First-principles data

With DFT-PBE, we obtain for HfZrS3O (#74) (ordering with Imm2 symmetry, 36% of pairs unlike) a mass density of 5.308 g/cm³, a mean nearest-neighbour distance of 2.313 Å, a lattice parameter a of 6.904 Å, a lattice constant b of 8.684 Å and a unit cell dimension c of 7.971 Å.

With DFT-PBE, we obtain for RbNi2As2 (I4/mmm) a mass density of 5.280 g/cm³, a mean nearest-neighbour distance of 2.595 Å, a lattice parameter a of 4.084 Å, a unit cell dimension c of 13.30 Å and an average distance from the Rb site to its 16 nearest neighbors of 3.762 Å.